* HfO2 in Pca21, interstitial H next to interstitial O, charge 0, spin 1/2, about C1 symmetry, nucleus: Hf with 7 O at 2.02 to 2.24 Å, 2.08 Å from the atom with the most spin: HSE06 (remark: this charge is never the stable one; the electron may be partly the host's own; the isotropic part lacks core polarization) principal component of A(¹⁷⁷Hf) with the smallest absolute value -21.8 MHz, ¹⁷⁷Hf principal hyperfine coupling constant (middle by magnitude) -23.0 MHz, ¹⁷⁷Hf principal hyperfine coupling constant (largest in magnitude) -24.1 MHz